crystal; space group; system; functional; remark; result
reaction dmpd* → CH3C(CH2)CC(CH2)CH3* + H* on Ru(10-11); -; dmpd: 2,4-dimethylpentadienyl; harmonic transition-state theory on optB88-vdW//rev-vdW-DF2; the same calculation in rev-vdW-DF2 missed its lab check on barriers; "log10 of the forward rate constant in s⁻¹ (200 °C) 10.7; log10 of the forward rate constant in s⁻¹ (300 °C) 11.2; log10 of the forward rate constant in s⁻¹ (400 °C) 11.5; log10 of the backward rate constant in s⁻¹ (300 °C, per site at unit coverages) 6.4"
amorphous SiO2 with 4.1 OH per nm²; -; "tricarbonyl(trimethylenemethane)ruthenium adsorbed on a full inhibitor layer of trimethoxy(propyl)silane (bound by Si(nPr)(OMe)3 + H* → SiC5H13O2* + CH4O; 2.8 per nm²), 1.45 nm² cell, gas at 10 Pa"; transition-state theory on rev-vdW-DF2//r2SCAN+rVV10; "not checked against measurements; one patch of a glass that a learned potential made; the slab has a lower form; with estimated vibrations"; log10 of the equilibrium fractional coverage by the intact molecule, ignoring reactions (250 °C) -10.6
2H-MoSe₂:V (P63/mmc, [V] = 3.2×10²⁰ cm⁻³, 2% of Mo sites); -; bulk layered host at its undoped r2SCAN+rVV10 lattice constants, regularly spaced neutral dopants, without spin-orbit effects; TASK on r2SCAN+rVV10 geometries; not checked against measurements; "Fermi level below the valence band edge (undoped host with as many holes in rigid bands) 0.190 eV; density of states at the Fermi level (undoped host with as many holes in rigid bands) 2.6e+21 per eV per cm³"
MeNH2 adsorbed on amorphous HfO2 with 6.7 OH per nm²; -; coverage 0.84 per nm², intact; ωB97M-V//r2SCAN+rVV10; "not checked against measurements; one small patch, and a learned potential made the glass"; adsorption energy (negative if bound) -1.29 eV
HfO₂-covered, gallium-terminated GaAs(001); -; "O atom (bonded to 4 Hf at 2.07 to 2.27 Å; 6.0 Å into the amorphous HfO2 from the interface) in a stack"; hybrid DFT (HSE06); one small model of the interface; intrinsic-atomic-orbital (IAO) charge of O (ground state) -0.74 e
underdense amorphous InGaZnO₄ of density 4.75 g/cm³; -; "Ga atom (bonded to 4 O; to 5 O without the defect; 2.03 Å from the defect) at an O vacancy (charge 0; the missing O was bonded to 3 In and 1 Ga; nearest metals In at 2.0 Å, Ga at 2.0 Å, In at 2.2 Å, In at 2.5 Å and Zn at 3.5 Å)"; DFT (r2SCAN); "not checked against measurements; a learned potential made the glass; with the core hole its sign may differ"; "initial-state Ga 1s binding-energy shift (relative to its element's mean in the defect-free film) -0.15 eV; initial-state Ga 1s binding-energy shift (relative to the same atom without the defect) -0.17 eV"
4H-SiC; P63mc; interstitial Fe, net spin 1 μB at charge -1 and 0 μB at charge -2; HISS; such values missed their lab check; "relaxation energy (charge -1, from the geometry of charge -2) 0.38 eV; Huang Rhys factor (charge -1, from the geometry of charge -2) 5.6; effective phonon energy (charge -1, along the -1/-2 configuration coordinate) 61 meV; relaxation energy (charge -2, from the geometry of charge -1) 0.35 eV; Huang Rhys factor (charge -2, from the geometry of charge -1) 5.2; effective phonon energy (charge -2, along the -1/-2 configuration coordinate) 60 meV"
one absorbed water molecule (undissociated or split into a hydroxyl pair) in an amorphous oxide with cation ratio In:Ga:Zn = 2:1:2; -; mean over sites beside voids, Fermi level at the conduction band minimum, against water vapour; DFT (r2SCAN); "a learned potential made the glass; not checked against measurements, and a related check on crystals missed; without dispersion"; "formation energy (charge 0, as two hydroxyls) -0.98 eV; formation energy (charge 0, as a whole molecule) -0.76 eV"
Sn replacing Ga, plus added H, near the interface of an amorphous SiO₂ layer on amorphous InGaZnO₄; -; 6.3 Å deep in a-InGaZnO₄, measured from interface 1; hybrid DFT (HSE06); "one site in one model; an unsure charge correction; not checked against measurements"; passivation reaction energy (negative if exothermic) exchanging atoms with H2 molecules (Fermi level at mid-gap of amorphous InGaZnO4) -1.81 eV
lanthanum-doped Hf₀.₅Zr₀.₅O₂, monoclinic P21/c polymorph, 6.25% cation-site substitution, 1.56% of O sites vacant as compensation; -; epitaxially strained to the (111) plane of the polar phase at 0% biaxial strain, in its own lowest-energy orientation, single Hf₁₅Zr₁₅La₂O₆₃ SQS; DFT (r2SCAN); "not checked against measurements; the monoclinic phase is strongly distorted"; energy relative to the polar Pca21 film 65.1 meV per formula unit
gaseous Mo(CO)4(PMe3); -; name: tetracarbonyl(trimethylphosphine)molybdenum; ωB97M-V//ωB97X-D3(BJ); -; root-mean-square radius of the extra electron's orbital in the relaxed anion 2.2 Å
amorphous In-Ga-Zn-O (In:Ga:Zn = 3:1:2); -; O atom (bonded to 3 In and 1 Zn at 2.11 to 2.56 Å), no defects, quench #4; HSE06 on r2SCAN geometries; "such values missed their lab check; a learned potential made the glass"; quadrupole coupling C_Q of ¹⁷O 4.11 MHz
transition state of the gas-phase reaction Si(CH3)3(NHSi(CH3)3) + Si(OH)(CH3)(OSiH3)2 → Si(CH3)(OSiH3)2(OSi(CH3)3) + Si(CH3)3(NH2); -; "singlet path; second reactant: a molecular model of a silanol beside a methyl; surface modeled: a low-k organosilicate"; ωB97X-D3(BJ); -; "magnitude of the imaginary frequency 166 cm-1; total Hirshfeld charge on the first reactant's atoms 0.35 e"
the reaction CH3NHCH* → CH3NHC* + H* on Si-terminated MnP-type RhSi(011) (axes b < a < c); -; -; RPBE//rev-vdW-DF2; -; activation barrier from the adsorbed reactant 1.53 eV
tetragonal (P42/nmc) ZrO2 with Si on 12.5% of the cation sites; -; stress-free, one quasi-random Zr28Si4O64 cell; DFT-LDA; "not checked against measurements; the tetragonal cell is distorted, and is tetragonal only on average"; "shortest edge of the pseudocubic cell 4.997 Å; middle edge of the pseudocubic cell 5.000 Å; longest edge of the pseudocubic cell 5.156 Å"
bare NiSi(010), in the setting Pnma, whose b is the shortest axis; -; "C atom (in CH3Cl2Si; bonded to 3 H and Si) of reacted SiMeCl3 (split into CH3Cl2Si (on Ni and Si) and Cl (on Si)), coverage 0.89 per nm²"; RPBE ΔSCF on r2SCAN+rVV10 geometries; "its lab check passed, but had no case like this; the thin slab distorts; the surface is metastable, as it has a lower form; other products may be lower"; core-level C 1s binding energy (from the Fermi level, calibrated to one measured line) 284.34 eV
short-circuited SrRuO₃/PbTiO₃/SrRuO₃ (001) capacitor with a tetragonal P4mm film and SrO-terminated electrodes; -; thickness 13 cation planes, terminated by TiO₂, SrRuO₃ in the cubic perovskite structure strained to match the ferroelectric, abrupt junctions, single-domain state; r2SCAN+rVV10; not checked against measurements; "lower principal strain of the electrode to fit the film (positive if tensile) -1.0 %; higher principal strain of the electrode to fit the film (positive if tensile) -1.0 %"
C; Fd3̄m, #227; substitutional B dopant (B_C), defect charge -1, concentration 1e20 cm⁻³, carrier-phonon scattering not included; PBEsol (partly with r2SCAN force constants) + T-matrix and Boltzmann transport; the same calculation in r2SCAN missed its lab check on dopants that give free carriers; "lattice thermal conductivity at 200 K 4400 W/(m K); lattice thermal conductivity at 400 K 1400 W/(m K); lattice thermal conductivity at 600 K 893 W/(m K)"
Mo (110), bare; -; "reaction [C5H7O2]* + Mo(NMe2)4 → NMe2* + [C5H7O2]Mo(NMe2)3* (Mo(NMe2)4 = tetrakis(dimethylamido)molybdenum) at a full inhibitor layer of acetylacetone (enol) (bound by Hacac → C5H7O2* + ½ H2; 3.3 per nm²), less one molecule per cell,, surface cell area 1.54 nm²"; rev-vdW-DF2//r2SCAN+rVV10; "not checked against measurements; the reference layer relaxed to a lower form"; reaction energy (from the separated reactants to the adsorbed products) 2.12 eV
NH₂ adsorbate on the clean (0001) surface of titanium; -; associative (non-dissociative) adsorption at 0.84 nm⁻²; RPBE; "the same calculation in r2SCAN+rVV10 missed its lab check; the slab's magnetism is unchecked; at best metastable, as a reacted form is lower in r2SCAN+rVV10"; adsorption energy (negative if bound) -3.67 eV
the gas-phase reaction [InH2(NH2)]2 → 2 InH2(NH2); -; -; a collision-limit estimate on ωB97M(2)//PBE0-D3(BJ); not checked against measurements; "log10 of an upper bound on the high-pressure rate constant in s⁻¹ (200 °C) -3.6; log10 of an upper bound on the high-pressure rate constant in s⁻¹ (300 °C) 0.5; log10 of an upper bound on the high-pressure rate constant in s⁻¹ (400 °C) 3.3"
tetragonal P42/nmc ZrO₂ with In and Ta substituting 12.5% and 12.5% of the cations, respectively; -; zero pressure, one Zr₂₄In₄Ta₄O₆₄ SQS; DFT (PBEsol); the same calculation in r2SCAN+rVV10 missed its lab check; energy relative to the polar Pca21 phase 27.0 meV per formula unit
solid Al(C7H19Si2)2(C5H11Si) (C7H19Si2 has SMILES C[Si](C)(C)[CH-][Si](C)(C)C, C5H11Si has SMILES [CH-]=C[Si](C)(C)C); -; molecular crystal, space group P-1, 2 formula units per primitive cell; r2SCAN+rVV10//rev-vdW-DF2; the same calculation in rev-vdW-DF2 missed its lab check on differences between like compounds; "static sublimation energy (no vibrations) 132.8 kJ/mol; sublimation enthalpy at 298 K (estimated as the static energy minus 2RT) 127.9 kJ/mol"
(2×1)-reconstructed Si(100) surface with each dimer atom capped by a single H; -; "etch step F2(g) → F (on a further Si) + F (on the site's own Si), with the surface's Si-Si (the named bond) parted (the first reaction of F2 near the Si-Si back bond of (*O)(*Si)(*SiH)SiH; O inserted in one of its back bonds), cell area 1.18 nm²"; RPBE//r2SCAN+rVV10; not checked against measurements; reaction energy (from the separated reactants to the product) -5.47 eV
Rh; Fm-3m; free-standing 0.67 nm thick (110) film, 5 atomic layers, 300 K, current along [001]; RPBE on rescaled r2SCAN geometries; "not checked against measurements; functionals differ widely on its moments"; "ballistic conductance per width 13.7 G₀/nm; ballistic conductance per cross-sectional area 1.55 ×10¹⁵ S/m²; ratio to the bulk's ballistic conductance per area 0.667; ratio to the bulk's conductivity (at the same constant relaxation time) 0.389; share of the ballistic conductance in the majority spin channel 50 %"
bare GaAs(110) surface; -; "reaction AsH3(g) → AsH2* + H* (dissociative adsorption; AsH2 goes to the Ga atom and H to the As atom) at two bonded surface atoms (bare Ga and bare As), 1.35 nm² supercell"; r2SCAN+rVV10; -; "Bader charge of the reacting Ga atom at the transition state 0.72 e; Bader charge of the reacting H atom at the transition state 0.01 e"
wurtzite GaN; P6₃mc, #186; Co substituting for Ga (Co_Ga), charge -1, spin 3/2, about C3v symmetry, nucleus: Ga with 4 N at 1.95 to 1.97 Å, 5.17 Å from the atom with the most spin; r2SCAN on HSE06 geometries; "the isotropic part lacks core polarization; in a test radical the isotropic part was over 25% off the all-electron value"; "isotropic ⁶⁹Ga hyperfine coupling a -1.00 MHz; axial ⁶⁹Ga hyperfine coupling b (A∥ = a + 2b) 0.14 MHz"
FSG dielectric (SiOF) with [F] = 7 at.% (Si₃₆F₈O₆₈); -; reaction Si-F + HCl → Si-Cl + HF of one molecule with one Si-F bond, one typical 1.58 Å bond, first coordination shell of the target Si: 1 × F at 1.58 Å and 3 × O at 1.60, 1.60, 1.62 Å, leaving F 1-fold coordinated by Si; rev-vdW-DF2 on r2SCAN+rVV10 geometries; "barely checked against measurements; the glass is a bond-switching model; probably about 0.2 eV too low, to judge by coupled cluster on molecules"; "transition-state energy (relative to the free gas and the empty glass) 1.53 eV; activation barrier (from the molecule's lowest state beside the bond) 1.94 eV"
gas-phase reaction Ca(NMe2)2 → CaH(NMe2) + MeN=CH2; -; -; PBE0-D3(BJ); not checked against measurements; "reaction enthalpy at 298 K 171.9 kJ/mol; reaction entropy at 298 K and 1 bar 171 J/(mol K)"
free pair of neutral zirconium and mercury atoms; -; energetically most favorable electronic state identified; scalar-relativistic r2SCAN; -; "energy of the next electron configuration found above the lowest (0.35 Å apart) 0.47 eV; energy of the next electron configuration found above the lowest (0.45 Å apart) 0.09 eV; energy of the next electron configuration found above the lowest (0.5 Å apart) 0.42 eV; energy of the next electron configuration found above the lowest (0.6 Å apart) 0.21 eV; energy of the next electron configuration found above the lowest (0.7 Å apart) 0.20 eV; energy of the next electron configuration found above the lowest (0.8 Å apart) 0.04 eV"
Mo₂Cl₁₀ as a crystalline solid; -; orthorhombic molecular crystal, Pnma (No. 62), Z = 4; PBE0-D4//rev-vdW-DF2; "the same calculation in rev-vdW-DF2 missed its lab check on differences between like compounds; melting and decomposition are ignored; the crystal's vibrations may need more k-points; the crystal's electronic state is unsure"; "log10 of the vapor pressure in Pa (25 °C) 0.9; log10 of the vapor pressure in Pa (50 °C) 2.0; log10 of the vapor pressure in Pa (100 °C) 3.7; log10 of the vapor pressure in Pa (150 °C) 5.0; sublimation temperature at a vapor pressure of 1 Torr 326 K"
amorphous In-Zn oxide (In:Zn = 2:1); -; "In atom (with a share of the trapped electrons; neighbours O at 2.09, 2.11 and 2.18 Å; nearest metal In at 3.06 Å; 2.81 Å from the defect) at interstitial H (charge -1; as a hydroxyl; nearest metals Zn at 2.5 Å, Zn at 2.6 Å, In at 2.6 Å, In at 2.6 Å and In at 2.8 Å)"; DFT (r2SCAN); "a learned potential made the glass; it may ionize in a larger cell; metals trap two of the electrons, and in HSE06 such forms are almost never as stable as charge +1; includes a lasting rearrangement of the glass"; gain of s electrons in the atom's sphere (relative to the same atom without the defect) 0.10